Simulation summary

Calculations on the (010) surface of WAs2 (space group Cmc21) (11.7 Å film) with vdW-DF2 yield a N(E) within ~0.2 eV of EF of 0.438 states/eV per atom.
Calculations on the Mn3Fe2Co2(11-20) surface (space group R3m) (3.6 Å film) with HSE06 yield a N(E) within ~0.2 eV of EF of 0.221 states/eV per atom, a degree of spin polarisation around EF of 2.01 % and a largest local magnetic moment (spin contribution) of 4.085 μ_B.
With HSE06, we obtain for the Fe6SiGe2(10-10) surface (space group P-62m) (5.6 Å film) a N(E) within ~0.2 eV of EF of 0.284 states/eV per atom, a degree of spin polarisation around EF of 3.07 % and a largest local magnetic moment (spin contribution) of 3.071 μ_B.
Calculations on the W3MoC4(100) surface (space group Imm2) (4.3 Å film) with r2SCAN yield a N(E) within ~0.2 eV of EF of 0.643 states/eV per atom.